DFT results

ordered AlSb0.5As0.5 (P-4m2), nickel atom occupying an aluminum lattice site (NiAl), alloy with an ordered atomic arrangement
functional: DD-RSH-CAM
nearest-neighbour distance dNN of Ni (neighbour: As), charge 0: 2.47 angstrom
displacement of Ni from the lattice site in charge state 0: 0.23 angstrom
nearest-neighbour distance dNN of Ni (neighbour: As), charge -1: 2.50 angstrom
displacement of Ni from the lattice site in charge state -1: 0.15 angstrom

α-cristobalite SiO2(101) with 4.9 single silanols per nm², reaction O-AlMe(OiPr)* + H2O → O-AlMe(OH)* + iPrOH (co-reactant's ligand exchange; following O-H* + AlMe2(OiPr) → O-AlMe(OiPr)* + CH4; the grafted Al is bonded to one O and one OH of the surface), 1.63 nm² cell
functional: r²SCAN+rVV10
remark: this method missed its lab check on barriers
barrier height ΔE‡ referenced to the adsorbed reactant state: 0.29 eV
energy of the activated complex with the isolated reactants taken as zero: -0.75 eV
reverse barrier height measured from the adsorbed product state: 0.08 eV
overall energy barrier including desorption (largest rise from any state to a subsequent one): 1.56 eV

Mo/Si-terminated tetragonal MoSi2(110) surface with subsurface interstitial N, N coverage of 1.9 atoms/nm², most favorable site at most 2.15 Å beneath the surface
functional: rev-vdW-DF2
remark: this method missed its lab check on pure metals; a host atom moved far off its site
solution energy of nitrogen with respect to gaseous NH3 less 3/2 H2 (exothermic negative): 1.54 eV
energy referenced to nitrogen adsorbed on the surface: 1.98 eV

amorphous In-Ga-Zn oxide (In:Ga:Zn = 1:1:4), Zn atom (bonded to 4 O; 3.30 Å from the defect) at an O vacancy with one H 2.9 Å away (charge -1; as H on metal; the missing O was bonded to 4 Zn; the metals nearest to the vacant site are Zn at 1.1 Å, Zn at 1.6 Å, Zn at 2.2 Å, Zn at 3.2 Å and Zn at 3.3 Å)
functional: LAK on r²SCAN geometries
remark: such values missed their lab check; a learned potential made the glass; metals trap two of the electrons, and in HSE06 such forms are almost never as stable as charge +1; includes a lasting rearrangement of the glass
⁶⁷Zn quadrupole coupling C_Q (eQV_zz/h): -12.4 MHz

reaction Ti(CH3CH(CH3)O)4* → Ti(CH3CH(CH3)O)3* + CH3CH(CH3)O* on Si-terminated C54-TiSi2(111)
functional: harmonic transition-state theory on r²SCAN+rVV10//rev-vdW-DF2
remark: the same calculation in rev-vdW-DF2 missed its lab check on barriers
log10(k1/s⁻¹), forward step, T = 200 °C: -2.8
log10(k1/s⁻¹), forward step, T = 300 °C: -0.2
log10(k1/s⁻¹), forward step, T = 400 °C: 1.7

reaction Al(Me-amd)(CH3)2* → Al(CH3)2* + Me-amd* on Al/Cu-terminated θ-CuAl2(101), Me-amd: N,N'-dimethylacetamidinate
functional: optB88-vdW//rev-vdW-DF2
remark: the same calculation in rev-vdW-DF2 missed its lab check; the top lies below the separated reactants or products
forward activation barrier from the adsorbed reactant: 0.16 eV
ETS relative to the gas-phase reactant: -1.31 eV

W/o-Hf0.5Zr0.5O2/W stack in short circuit ((001)-oriented Pca2_1 film, (110)-oriented metal), 8 cation planes, ordered alloy film, bcc W strained in-plane to the film, monodomain with abrupt interfaces, P from cubic fluorite, top electrode's first atomic layer swapped entirely for Mo
functional: PBEsol with a finer k-mesh on r²SCAN+rVV10 geometries
remark: not checked against measurements
energy asymmetry between the polar states, E(Pup) − E(P_down): 0.15 J m⁻²

Ru(0001), with a quarter layer of O in hcp hollows (2×2), band of the symmetric Ru-F stretch of F bonded to two Ru (one mode per cell) at the reacting site after the step WF6 → WF5* + F*, A_cell = 1.0 nm²
functional: rev-vdW-DF2
remark: the product may have lower forms
⟨d⟩ of the stretching bonds: 2.159 angstrom

amorphous Ga-Zn mixed oxide with a molar Ga-to-Zn ratio of 5:1, O atom (neighbours Ga at 1.85 Å (which has 4 O), Ga at 1.87 Å (5 O), Zn at 2.08 Å (4 O)), no defects, quench #2, broadening = 1 eV, energy calibrated to expt. ZnO peak
functional: r²SCAN with a full core hole
remark: such values missed their lab check; a learned potential made the glass
E_onset (O K-edge, σ = 0.25 Mb): 532.72 eV
O K-edge absorption centroid position in the 528–548 eV window: 538.41 eV
position of the 1st of 2 absorption peaks at the O K edge: 534.3 eV
photon energy of O K-edge absorption peak 2 of 2: 537.6 eV

amorphous In-Ga mixed oxide with a molar In-to-Ga ratio of 3:1, Ga atom (bonded to 4 O; 2.26 Å from the defect) at an O vacancy (charge +2; the missing O was bonded to 2 In and 1 Ga; nearest metals Ga at 2.3 Å, In at 2.5 Å, In at 2.5 Å, Ga at 2.6 Å and In at 2.9 Å)
functional: HSE06 on r²SCAN geometries
remark: such values missed their lab check; a learned potential made the glass
nuclear quadrupole coupling constant C_Q of ⁷¹Ga: 17.9 MHz

wurtzite GaN (P63mc), Ca on Ga's site next to In on Ga's site, charge +1, spin 1, about Cs symmetry, nucleus: Ca with 5 N at 2.19 to 2.90 Å, part of the defect, 2.26 Å from the atom with the most spin
functional: HSE
remark: the isotropic part lacks core polarization
principal ⁴³Ca hyperfine coupling smallest in magnitude: -10.7 MHz
principal ⁴³Ca hyperfine coupling of middle magnitude: -16.9 MHz
⁴³Ca principal hyperfine constant A3 (largest in magnitude): -22.7 MHz

amorphous In-Ga-Zn oxide (In:Ga:Zn = 2:1:1), H atom (of a hydroxyl; nearest O at 0.982 and 1.80 Å; its O has In at 2.08 Å (which has 6 O), In at 2.29 Å (6 O), In at 2.51 Å (7 O)) at interstitial H (charge +1; as a hydroxyl; nearest metals Zn at 2.5 Å, In at 2.5 Å, Ga at 2.7 Å, In at 2.7 Å and In at 2.9 Å)
functional: LAK on r²SCAN geometries
remark: such values missed their lab check, which had only other elements; a learned potential made the glass; includes a lasting rearrangement of the glass
nuclear quadrupole coupling constant C_Q of ²H: 0.237 MHz
quadrupolar asymmetry parameter ηQ: 0.08